DFT results

r²SCAN gives B7N6Sb (R3m) a ρ of 4.343 g/cm^3, an average nearest-neighbor distance of 1.619 Å, a unit-cell edge length a of 2.620 Å, a cell parameter along the c axis of 54.31 Å and a mean bond length between the Sb site and its 4 nearest neighbours of 2.566 Å.
r²SCAN gives Sr4P3N (Cm) a ρ of 3.030 g/cm^3, an average nearest-neighbor distance of 2.578 Å, a unit-cell edge length a of 14.31 Å, a b lattice parameter of 4.406 Å, a cell parameter along the c axis of 8.003 Å and a β (conventional cell) of 96.34 °.
r²SCAN gives Sn2F3Br (Cmcm) a ρ of 4.798 g/cm^3, an average nearest-neighbor distance of 2.356 Å, a unit-cell edge length a of 4.225 Å, a b lattice parameter of 13.88 Å, a cell parameter along the c axis of 8.834 Å and a mean bond length between the Br site and its 15 nearest neighbours of 3.638 Å.
r²SCAN predicts that MoGe (Cmcm) has a ρ of 9.083 g/cm^3, an average nearest-neighbor distance of 2.499 Å, a unit-cell edge length a of 3.146 Å, a b lattice parameter of 9.103 Å, a cell parameter along the c axis of 4.305 Å and a mean bond length between the Ge site and its 9 nearest neighbours of 2.660 Å.